| Compound | Symmetry | System | Theory | Remark | Formation enthalpy [eV] |
|---|---|---|---|---|---|
| Pb3ZrTi2O9 | Pm | neutral Pb vacancy (6-fold site), 30-atom cell, from the pure elements | revPBE | doubtful: it includes the strain energy of another functional's geometry | 3.14 |
| BiSbSeTe2 | #2 | neutral vacancy on the antimony sublattice, 30-site supercell, all Δμ = 0 relative to the elemental phases | rev-vdW-DF2 | - | 2.23 |
| WSeTe | #186 | neutral tellurium self-interstitial, 24-site supercell, all Δμ = 0 relative to the elemental phases | PET-MAD-S 1.6+D3(BJ) (machine-learned potential) | doubtful: the cell, or its vacuum, may be too small for this result | 3.76 |
| TaNbRu6 | C2/m | neutral Ta vacancy, 32-atom cell, from the pure elements | DFT (PBE) | doubtful: it includes the strain energy of another functional's geometry | 3.60 |
| aurostibite (gold diantimonide) | - | neutral vacancy on the gold sublattice, Au-rich environment, 24 atoms per supercell | MACE-MPA-0 (machine-learned potential) | - | 1.50 |
| TaNbCN | #160 | neutral vacancy on the nitrogen sublattice, 28-site supercell, all Δμ = 0 relative to the elemental phases | DFT (r2SCAN) | - | 1.72 |
| HfPdNi2Ge2 | #99 | neutral nickel on the germanium site (next to 4 Hf, 4 Ni and 1 Pd), 24-site supercell, all Δμ = 0 relative to the elemental phases | DFT (PBE) | doubtful: it includes the strain energy of another functional's geometry | 0.36 |
| Sn2Ge3Se3Te2 | #8 | neutral tellurium on the tin site (6-fold site), 30-site supercell, all Δμ = 0 relative to the elemental phases | revTPSS | doubtful: it includes the strain energy of another functional's geometry | 1.77 |
| VZn3 | Pm-3m | neutral Zn-on-V antisite, 32-atom cell, V-rich | MACE-MPA-0 (machine-learned potential) | - | 0.67 |
| MoRu | #187 | neutral molybdenum on the ruthenium site, Mo-rich environment, 36 atoms per supercell | SevenNet-l3i5 (machine-learned potential) | - | 0.62 |
| CuCrOS | #6 | neutral vacancy on the oxygen sublattice (site 1 of 2), 32-site supercell, all Δμ = 0 relative to the elemental phases | DFT (PBEsol) | - | 3.34 |
| rock salt thallium chloride | - | neutral interstitial copper atom, Tl-rich environment, 32 atoms per supercell | optB88-vdW | doubtful: it includes the strain energy of another functional's geometry | 2.34 |
| ordered ZnS0.5Se0.5 | #156 | neutral vacancy on the zinc sublattice (next to 3 S and 1 Se), 36-site supercell, all Δμ = 0 relative to the elemental phases | MACE-MPA-0 (machine-learned potential) | - | 2.68 |
| Sn5SiGe6 | #157 | neutral interstitial lithium atom, 36-site supercell, all Δμ = 0 relative to the elemental phases | DFT (PBEsol) | doubtful: it includes the strain energy of another functional's geometry | -0.45 |
| o-hafnium oxide | #29 | neutral vacancy on the oxygen sublattice (4-fold site), O-rich environment, 24 atoms per supercell | r²SCAN+D3(BJ)-ATM | doubtful: it includes the strain energy of another functional's geometry | 6.68 |
| Li2BaTa2O7 | #139 | neutral vacancy on the lithium sublattice, 24-site supercell, all Δμ = 0 relative to the elemental phases | rSCAN | doubtful: it includes the strain energy of another functional's geometry | 5.40 |